Simulation summary

Within PET-MAD, TiSi$_{5}$O$_{12}$ (#82) (temperature: 1200) is found to have a mean α$_{L}$ (300–1200 K) from uMLIP molecular dynamics of -2.7 ×10⁻⁶ K⁻¹ and a thermal expansion anisotropy (max − min over the cell axes) from 300 K to 1200 K in MD with a universal interatomic potential of 2.1 ×10⁻⁶ K⁻¹.